Simulation summary

r2SCAN meta-GGA run on CeSn (P63/mmc), (10-10) surface, 15.1 Å film finished: work function = 4.30 eV
HSE06 hybrid DFT run on monoclinic YLu3S4Te2 (C2) finished: calculated band gap = 2.50 eV